Simulation summary

With ωB97M-V//ωB97X-D3(BJ), we obtain for the gas-phase dissociative electron attachment e⁻ + RhCp → Rh⁻ + Cp (remark: not checked against measurements; an atom's spin-orbit lowering may be too small) a thermodynamic threshold (T = 0 K) of 2.29 eV.
With r²SCAN-D4//ωB97X-D3(BJ), we obtain for the gas-phase dissociative ionization e⁻ + TiMeCl → TiMe⁺ + Cl + 2 e⁻ (remark: not checked against measurements) a thermodynamic threshold (T = 0 K) of 11.52 eV.
With CCSD(T)//ωB97X-D3(BJ), we obtain for the gas-phase dissociative ionization e⁻ + GaBrI → GaI⁺ + Br + 2 e⁻ (remark: not checked against measurements) a thermodynamic threshold (T = 0 K) of 10.69 eV.
With r²SCAN-D4//ωB97X-D3(BJ), we obtain for the gas-phase dissociative ionization e⁻ + InMe(tBu) → In(tBu)⁺ + CH3 + 2 e⁻ (remark: not checked against measurements) a thermodynamic threshold (T = 0 K) of 7.40 eV.
Calculations on electron-impact ion-pair formation from gas-phase HfClBr2 giving HfClBr⁺ and Br⁻ with r²SCAN-D4//ωB97X-D3(BJ) (remark: not checked against measurements) yield a thermodynamic threshold (T = 0 K) of 8.71 eV.
With r²SCAN-D4//ωB97X-D3(BJ), we obtain for the gas-phase dissociative ionization e⁻ + SiHClBrI → SiHClI + Br⁺ + 2 e⁻ (remark: not checked against measurements) a thermodynamic threshold (T = 0 K) of 15.58 eV.
Calculations on the gas-phase ion-pair formation e⁻ + AlMe(OSiH3) → Al(OSiH3)⁺ + CH3⁻ + e⁻ with r²SCAN-D4//ωB97X-D3(BJ) (remark: not checked against measurements) yield a thermodynamic threshold (T = 0 K) of 10.31 eV.
Calculations on the gas-phase dissociative electron attachment e⁻ + ZnMeF → ZnF⁻ + CH3 with PBE0-D3(BJ)//ωB97X-D3(BJ) (remark: not checked against measurements) yield a thermodynamic threshold (T = 0 K) of 1.28 eV.
Calculations on the gas-phase dissociative electron attachment e⁻ + CHCl=CHCl → CHCl⁻ + CHCl (parent molecule: (Z)-1,2-dichloroethylene) with r²SCAN-D4//ωB97X-D3(BJ) (remark: not checked against measurements; a ground state's spin is unsure) yield a thermodynamic threshold (T = 0 K) of 5.14 eV.
Calculations on the gas-phase dissociative electron attachment e⁻ + ZrCp → Zr + Cp⁻ with CCSD(T)//ωB97X-D3(BJ) (remark: not checked against measurements; a ground state's spin is unsure; an atom's spin-orbit lowering may be too small) yield a thermodynamic threshold (T = 0 K) of 2.22 eV.
With PBE0-D3(BJ)//ωB97X-D3(BJ), we obtain for the gas-phase electron-impact dissociative ionization e + GaOF → GaO⁺ + F + 2e (remark: not checked against measurements) a thermodynamic threshold (T = 0 K) of 14.27 eV.
With r²SCAN-D4//ωB97X-D3(BJ), we obtain for the gas-phase ion-pair formation e⁻ + PhNO2 → C6H4NO2⁺ (SMILES O=[N+]([O-])c1[c]cccc1) (rearranged) + H⁻ + e⁻ (parent molecule: nitrobenzene) (remark: not checked against measurements) a thermodynamic threshold (T = 0 K) of 11.60 eV.